compound	system	functional	remark	Zn 2p chemical shift in binding energy, referenced to the average of all Zn sites in the defect-free film [eV]
low-density amorphous InGaZnO₄ (4.75 g/cm³)	Zn atom (neighbours O at 1.83, 1.90 and 2.06 Å; nearest metal In at 2.86 Å), quenched sample no. 6, free of defects	r2SCAN ΔSCF	not checked against measurements; a learned potential made the glass	0.51